wurtzite GaN (P63mc), Cd on Ga's site, charge 0, spin 1/2, about Cs symmetry by r2SCAN on HSE06 geometries → total net spin on cadmium atoms 0.03 electrons, total net spin on gallium atoms -0.03 electrons, total net spin on nitrogen atoms 0.99 electrons